CaMgSn2O6 [Imm2]
functional: hybrid DFT (HSE06)
remark: doubtful: it includes the strain energy of another functional's geometry
energy of mixing from CaSnO3 and MgSnO3 in the Imma structure: 15.48 meV/atom